* Ba2GeAs2P2 in No. 24, temperature: 600, carriers: electrons, doping: 19: r2SCAN meta-GGA AMSET n-type PF_best/PF_worst at 600 K and the optimal doping for the best axis 2.3, maximum n-type thermoelectric figure of merit at 600 K for an assumed κ_L 0.54, deformation potential constant E_1 for electrons 2.0 eV, ε_inf specified in the AMSET settings 9.9, low-frequency dielectric constant used as input to AMSET 18.6, effective energy of the polar optical phonons 16 meV
* Ga4In4Tl2Te19 in No. 81, temperature: 600, carriers: electrons, doping: 19: r2SCAN meta-GGA AMSET n-type PF_best/PF_worst at 600 K and the optimal doping for the best axis 1.0, maximum n-type thermoelectric figure of merit at 600 K for an assumed κ_L 0.36, deformation potential constant E_1 for electrons 0.6 eV, ε_inf specified in the AMSET settings 11.7, low-frequency dielectric constant used as input to AMSET 25.2, effective energy of the polar optical phonons 11 meV